Computed values

- SnGeZrF8 [#8]: r²SCAN-L (remark: doubtful: it includes the strain energy of another functional's geometry) alloy formation enthalpy from the C2/m parent compounds Ge2ZrF8 and Sn2ZrF8 -3.117 meV/atom